{"compound": "LaNi8P2", "space_group": "C2/m", "method": "DFT (r2SCAN)", "states at the Fermi level per eV per atom of its element (La 5d)": 0.35, "states at the Fermi level per eV per atom of its element (La 4f)": 0.040, "states at the Fermi level per eV per atom of its element (Ni 3d)": 0.62, "states at the Fermi level per eV per atom of its element (P 3p)": 0.28}
{"compound": "Sr3CrN4 (strontium chromium nitride)", "space_group": "Pnma", "method": "DFT (r2SCAN)", "electron mass (along a) [m_e]": 1.3, "electron mass (along b) [m_e]": 1.9, "electron mass (along c) [m_e]": 2.0}
{"compound": "FeIn2SnO6 (iron indium tin oxide)", "space_group": "P1", "method": "r2SCAN+U", "elastic constant (C11) [GPa]": 284, "elastic constant (C12) [GPa]": 158, "elastic constant (C13) [GPa]": 121, "elastic constant (C22) [GPa]": 276, "elastic constant (C23) [GPa]": 114, "elastic constant (C33) [GPa]": 214}
{"compound": "intermetallic YScPt2", "space_group": "P21/m", "method": "DFT (r2SCAN)", "unscreened plasma energy of free electrons [eV]": 4.41, "least unscreened plasma energy over polarisations [eV]": 3.85, "lowest plasmon [eV]": 12.57, "plasmonic quality −ε1/ε2 at 633 nm": 0.38, "sunlight absorbed by an opaque piece [%]": 41, "daylight through a 10 nm film [%]": 31}